DFT results

- clean NiSi(010) surface (indexed in Pnma with b as the shortest axis), surface Ni atom (bonded to 4 Si, and to W of the adsorbate; 0.1 Å above the adsorbate-free surface's top heavy atom) beside intact adsorbed W(NtBu)2(NMe2)2, at a coverage of 0.44/nm²: PBEsol ΔSCF on r2SCAN+rVV10 geometries (remark: its lab check passed, but had no case like this; the thin slab distorts; the surface is metastable, as it has a lower form; partly dissociated, with a bond stretched by over 18%) core-level Ni 2p3/2 binding-energy shift (relative to the substrate's own line) -0.44 eV
- amorphous Ga-Zn-O with Ga:Zn = 1:5, O atom (bonded to 1 Ga and 3 Zn; to 1 Ga and 2 Zn without the defect; 3.01 Å from the defect) at an O vacancy holding one H (charge -1; as H on metal; the missing O was bonded to 1 Ga and 2 Zn; nearest metals Ga at 1.5 Å, Zn at 1.5 Å, Zn at 1.9 Å, Zn at 3.1 Å and Zn at 3.2 Å): r2SCAN (remark: not checked against measurements; a learned potential made the glass; it may ionize in a larger cell; metals trap two of the electrons, and in HSE06 such forms are almost never as stable as charge +1; without the cell's charged background, about 0.2 eV higher per unit of positive charge; with the core hole its sign may differ) initial-state O 1s binding-energy shift (relative to its element's mean in the defect-free film) 0.21 eV, initial-state O 1s binding-energy shift (relative to the same atom without the defect) 0.35 eV
- O vacancy decorated with 2 H atoms in the interfacial region of orthorhombic Hf0.5Zr0.5O2(100) on amorphous SiO2, a-SiO2 side of interface 1, d = 1.9 Å: r2SCAN (remark: one site in one model; the passivant doesn't stay bonded at the defect; the defect moves or rebonds away from this site; the same calculation in HSE06 missed its lab check) transition level above valence band of orthorhombic Hf0.5Zr0.5O2 (+4/+2) 1.03 eV
- Hf0.5Zr0.5O2 (Pca2₁) doped with Sn at 6.25% of the cation sublattice, (001) epitaxial film, +2% biaxial strain, alloy modeled by one Hf15Zr15Sn2O64 SQS: r2SCAN+rVV10 mean polar displacement of the anions from their fluorite sites 0.246 Å
- amorphous Ga-Zn-O with Ga:Zn = 2:1, O atom (bonded to 1 Ga and 2 Zn; 2.96 Å from the defect) at interstitial H (charge -1; as a hydroxyl; nearest metals Ga at 2.4 Å, Zn at 2.5 Å, Zn at 2.6 Å, Zn at 2.6 Å and Ga at 2.7 Å): LAK on r2SCAN geometries (remark: such values missed their lab check; a learned potential made the glass; metals trap two of the electrons; includes a lasting rearrangement of the glass) quadrupole coupling C_Q of ¹⁷O 4.67 MHz
- CaAu2 [Imma, orthorhombic], J ∥ [100] on (010), single crystal, Fuchs-Sondheimer-type diffuse surfaces with p = 0: r2SCAN + a Boltzmann size-effect model (remark: not checked against measurements; its bulk resistivity comes from a calculation that missed its lab check) thin-film resistivity at 295 K (5 nm thick) 17.0 μΩ cm, thin-film resistivity at 295 K (10 nm thick) 13.4 μΩ cm, thin-film resistivity at 295 K (20 nm thick) 11.5 μΩ cm
- single Hf atom on free-standing monolayer 1H-WSe2 with a V_WSe6 vacancy complex (one W and its six Se neighbours missing): rev-vdW-DF2 on r2SCAN+rVV10 geometries (remark: the same calculation in r2SCAN+rVV10 missed its lab check; includes a lasting relaxation of the sheet; the empty opening is metastable) binding energy (at its deepest site, against the free atom, positive if bound) 8.69 eV, energy relative to an adatom on the pristine sheet (at its deepest site) -7.05 eV
- (100)-oriented Si slab with a 2×1 reconstruction and every dimer atom singly terminated by H, one impact of a neutral 25 eV Kr atom, 0° incidence (along the normal), aimed 0.1 Å from the top Si atom, passing an H 1.4 Å above the top at 0.58 Å and an Si at the top at 0.10 Å, slab temperature 0 K, depths from the uppermost host atom, positive into the slab: r2SCAN molecular dynamics (remark: one trajectory, not a mean) gain in potential energy (at 1.3 fs) 0.00 eV, gain in potential energy (at 9.8 fs) 0.11 eV, gain in potential energy (at 18.5 fs) 0.83 eV, gain in potential energy (at 26.9 fs) 1.95 eV, gain in potential energy (at 36.6 fs) 4.98 eV, gain in potential energy (at 46.7 fs) 8.72 eV
- amorphous Ga-Zn oxide (Ga:Zn = 1:2), O atom (bonded to 2 Ga and 1 Zn; 3.22 Å from the defect) at an O vacancy (charge 0; the missing O was bonded to 1 Ga and 2 Zn; nearest metals Zn at 1.3 Å, Ga at 1.6 Å, Zn at 2.2 Å, Zn at 3.4 Å and Ga at 3.4 Å): LAK on r2SCAN geometries (remark: such values missed their lab check; a learned potential made the glass) quadrupole coupling C_Q of ¹⁷O 4.47 MHz
- the aqueous cleavage of the Hf-O bond of Hf(OH)F2-OHf(OH)3 (a cluster model of HfO2) by H2O2 (keeping its O-O bond), 3 further explicit waters, etchant at 1 mol/L, an alternative to the lowest path found, a path on which the metal first binds the new group: ωB97M-V/SMD//B3LYP-D4 (remark: this method missed its lab check; the metal has fewer neighbors than in many solids, so may react far more easily than its film; the metal may hold too few waters; ωB97M-V's barriers on metals are below measured ones; forms with a further bridge, which can be much lower, were left out) Gibbs energy barrier at 25 °C (largest rise from the reactants or any minimum reached first) 73.3 kJ/mol
- P21/c Hf0.5Zr0.5O2 with 6.25% of the cations replaced by Pr, charge-balanced by O vacancies at 1.56% site concentration, relaxed lattice parameters and positions (zero stress), one Hf15Zr15Pr2O63 SQS, no configurational averaging: r2SCAN+rVV10 (remark: not checked against measurements) shortest edge of the pseudocubic cell 5.146 Å, middle edge of the pseudocubic cell 5.234 Å, longest edge of the pseudocubic cell 5.306 Å
- C [Fd-3m], Al on C's site next to N on C's site, charge -1, spin 1/2, about Cs symmetry, nucleus: Al with 1 N at 1.71 Å and 3 C at 1.78 to 1.80 Å, part of the defect, 2.64 Å from the atom with the most spin: HSE06 (remark: the isotropic part lacks core polarization) principal ²⁷Al hyperfine value (smallest in size) -1.48 MHz, principal ²⁷Al hyperfine value (middle in size) -3.72 MHz, principal ²⁷Al hyperfine value (largest in size) -3.80 MHz
- trivalent silicon defect bonded to three oxygen atoms near the interface of SiO2 on the polar faces of 4H-SiC, 4.6 Å into the amorphous SiO2 from interface 1, the Si face, (0001), of 4H-SiC against SiO2, total charge 0, reaction: Si-H + H2S → Si-SH + H2: HSE06 + transition-state theory with a kT/h prefactor (remark: one path at one site in one model; an end point may not be fully relaxed; the path dips below its end; the products have a lower arrangement; not checked against measurements) log10 of the zero-point-corrected reverse rate per second (at 125 °C) -15.6, log10 of the zero-point-corrected reverse rate per second (at 400 °C) -3.7
- Ir(111) with 0.25 ML of O in fcc hollows, (2×2), band of the skeletal bend at C bonded to three C and Ru (mixed with the Ru-C stretch of CH bonded to two C and Ru; the 4th highest in wavenumber of 4 such; one mode per cell) at the reacting site after the step Ru(EtCp)2 → C14H17Ru* + H* (Ru(EtCp)2 dissociates at a C-H bond of an ethyl's CH3), A_cell = 1.0 nm²: rev-vdW-DF2 (remark: such values missed their lab check in r2SCAN+rVV10; the product may have lower forms) harmonic wavenumber 322 cm-1
- interstitially incorporated Ti in amorphous LaAlO3, charge state q = +1, electron chemical potential at midgap, average over the cells' most stable sites: HSE06 on r2SCAN geometries (remark: not checked against measurements; a learned potential made the glass; charge or spin leaves the guest in some cells) solution energy (against a free Ti atom) -4.67 eV
- S diffusion along the Σ13 (320)[001] symmetric tilt grain boundary in fcc Cu: PBEsol (remark: the same calculation in r2SCAN missed its lab check) energy of the substitutional S above the most stable state of S there 0.00 eV, energy of the pair of substitutional S and a vacancy on Cu sites above the most stable state of S there 0.17 eV, energy of the S interstitial or interstitialcy above the most stable state of S there 0.22 eV
- α-Al2O3 [R-3c], Be on Al's site, charge 0, spin 1/2, about C1 symmetry, nucleus: Al with 6 O at 1.85 to 1.96 Å, 1.9 Å from the atom with the most spin: HSE06 (remark: the isotropic part lacks core polarization) principal ²⁷Al hyperfine value (smallest in size) -16.3 MHz, principal ²⁷Al hyperfine value (middle in size) -19.3 MHz, principal ²⁷Al hyperfine value (largest in size) -19.5 MHz
- ZnF2(110), reaction Zn(OiPr)* + F* → Zn vacancy + ZnF(OiPr)(g) at a top Zn atom (originally bonded to 5 F), 1.65 nm² cell: ωB97M-V//r2SCAN+rVV10 (remark: not checked against measurements) desorption energy of the etch product 4.50 eV
- Ti2AlC [P6_3/mmc, hexagonal], F_i diffusion, 3D migration, highest saddle point, F with 6 Ti neighbours, host C atoms relaxed off-site: r2SCAN vibrational energy ħω of F in the fixed host (lowest of three modes) 32 meV, vibrational energy ħω of F in the fixed host (middle of three modes) 41 meV, vibrational energy ħω of F in the fixed host (highest of three modes) 45 meV
- sphalerite (ZnS), N substituting for S (N_S), charge -1, atom: Zn with 1 N at 1.95 Å and 3 S at 2.42 Å, 2.0 Å from the defect: PBEsol ΔSCF on r2SCAN geometries (remark: such values missed their lab check, which had only other elements) core-level Zn 2p binding-energy shift (relative to the perfect crystal) -0.82 eV
- c-BN, interstitial Fe (Fe_i), 1 × 10²⁰ cm⁻³ defects in the -1 charge state, 1 unpaired electron each, excluding scattering by free carriers: r2SCAN + T-matrix and Boltzmann transport (remark: this method missed its lab check on dopants that give free carriers; the defect's scattering is probably a little low; leaves out scattering by the defect's spin or reorientation; may not be converged in the phonon mesh) lattice thermal conductivity at 300 K (with only the defect's force-constant change, as if it had no mass) 279 W/(m K)
- ZB GaAs, As interstitial (As_i), total magnetic moment 1 μB for q = 0 and 0 μB for q = -1, metastable configuration at q = 0: HISS (remark: such values missed their lab check) relaxation energy (charge 0, from the geometry of charge -1) 0.33 eV, Huang Rhys factor (charge 0, from the geometry of charge -1) 35, effective phonon energy (charge 0, along the 0/-1 configuration coordinate) 9 meV, relaxation energy (charge -1, from the geometry of charge 0) 0.40 eV, Huang Rhys factor (charge -1, from the geometry of charge 0) 29, effective phonon energy (charge -1, along the 0/-1 configuration coordinate) 13 meV
- ferroelectric o-phase (Pca21) Hf0.5Zr0.5O2 (001) layer between two grounded Ti-terminated TiN (111) contacts, 8 cation planes thick, ordered alloy, rock-salt TiN strained to fit the film, abrupt single-domain model, polarization counted from cubic fluorite, with Ta in place of all the outermost cations and 1/2 O added for each outermost cation at its top interface, polarized away from the top interface: HSE06 band edges on the r2SCAN+rVV10 line-up (remark: this method missed its lab check; the film became distorted at an interface) electron barrier (interface that the polarization points away from) 1.73 eV, electron barrier (interface that the polarization points toward) 0.79 eV, hole barrier (interface that the polarization points away from) 4.00 eV, hole barrier (interface that the polarization points toward) 4.94 eV
- Ge(111) surface with each topmost Ge atom bonded to one H atom, etch step (*Ge)3GeBr + HBr(g) → (*Ge)2GeBr2 + *GeH (HBr breaking the Ge-Ge back bond), 1.25 nm² slab model: r2SCAN+rVV10 (remark: its k-points omit Γ, so the gap may be too wide) highest occupied level of the slab (before the step, relative to vacuum) -4.98 eV, lowest unoccupied level of the slab (before the step, relative to vacuum) -3.49 eV
- amorphous In-Ga oxide (In:Ga = 2:1), In atom (with a share of the trapped electrons; neighbours O at 2.10, 2.24 and 2.28 Å; nearest metal Ga at 2.63 Å; 2.55 Å from the defect) at interstitial H (charge -1; as a hydroxyl; nearest metals In at 2.6 Å, In at 2.6 Å, In at 2.6 Å, Ga at 2.8 Å and In at 2.9 Å): LAK ΔSCF on r2SCAN geometries (remark: not checked against measurements; a learned potential made the glass; it may ionize in a larger cell; metals trap two of the electrons, and in HSE06 such forms are almost never as stable as charge +1; without the cell's charged background, about 0.2 eV higher per unit of positive charge) core-level In 3d binding-energy shift (relative to its element's mean in the defect-free film) -0.21 eV
- NbP [I4_1md, tetragonal], freestanding 0.66 nm (112) film, 6 atomic layers thick, different top and bottom surfaces, ordered adsorption of N (3.4 atoms/nm²) on the Nb-terminated top only, conduction along [1-10] at 300 K: RPBE on rescaled r2SCAN geometries (remark: not checked against measurements; functionals differ widely on its moments; very sensitive to the Fermi level) ballistic conductance per width 2.10 G₀/nm, ballistic conductance per cross-sectional area 0.246 ×10¹⁵ S/m², ratio to the bulk's ballistic conductance per area 3.59, ratio to the bulk's conductivity (at the same constant relaxation time) 1.28, ratio to the clean film's ballistic conductance (along the same crystal direction) 0.602
- bare Al(111), ordered monolayer of the amine C12H27N (R-NH2 → RNH2*, R = dodecyl), 4.84 molecules per nm², 1 per cell: rev-vdW-DF2 (remark: not checked against measurements; a thicker slab binds a little more weakly) reaction energy per molecule (from the uncoated surface and the gas, negative if favourable) -1.53 eV, reaction energy per area (from the uncoated surface and the gas, negative if favourable) -7.4 eV/nm²
- RuO2 [P42/mnm], F migration by the interstitial mechanism, in the slowest direction, within the (001) plane: RPBE + harmonic transition-state theory on rescaled r2SCAN geometries and vibrations (remark: not checked against measurements; run without spin, though r2SCAN would give the crystal moments; one saddle of the network is mostly a move of host atoms, with an assumed prefactor; an unconverged hop may be higher; a lower path may have been missed; most of the impurity would be trapped at vacancies, so a measured diffusivity would be lower) log10 of the diffusivity in m²/s (100 °C) -17.7, log10 of the diffusivity in m²/s (400 °C) -13.3, log10 of the diffusivity in m²/s (800 °C) -11.3, activation energy of diffusion (Arrhenius slope at 400 °C) 0.72 eV, log10 of the diffusion prefactor D0 in m²/s (400 °C) -7.8
- amorphous In-Ga-Zn-O (In:Ga:Zn = 5:1:3), O atom (bonded to 1 In, 1 Ga and 1 Zn; 2.67 Å from the defect) at an O vacancy holding one H (charge +1; as H on metal; the missing O was bonded to 1 In, 1 Ga and 1 Zn; nearest metals Ga at 1.7 Å, Zn at 1.8 Å, In at 2.3 Å, Zn at 3.4 Å and In at 3.5 Å): r2SCAN (remark: such values missed their lab check; a learned potential made the glass) quadrupole coupling C_Q of ¹⁷O 4.27 MHz, field-gradient asymmetry η 0.51
- cluster of 4 nickel atoms on the tungsten (110) surface with half a monolayer of oxygen ordered (2×1) in threefold hollow sites, most stable isomer lying flat on the surface: r2SCAN+rVV10 shortest Ni-Ni distance within the cluster 2.20 Å, shortest distance to a surface O atom 1.93 Å, net Bader charge on the cluster -0.24 e, net Hirshfeld spin moment on the cluster 0.4 μB, adhesion energy against the free cluster frozen in this shape (positive if bound) 10.38 eV
- bare (-111) surface of monoclinic ZrO2, surface Zr atom (bonded to 6 O, and to 2 Br of the adsorbate; 1.3 Å below the adsorbate-free surface's top heavy atom) beside reacted Br2 (split into Br (on Zr) and Br (on O and Zr)), at a coverage of 0.75/nm²: r2SCAN on r2SCAN+rVV10 geometries (remark: other products may be lower) Bader charge of Zr (ground state) 2.60 e, Bader charge of Zr (with the core hole, counting its charge) 2.60 e
- orthorhombic GeSe, interstitial Ag (Ag_i): r2SCAN+rVV10 distance from the Ag atom to its nearest neighbour, Ge (charge +1) 2.45 Å, distance from the Ag atom to its nearest neighbour, Ge (charge -1) 2.45 Å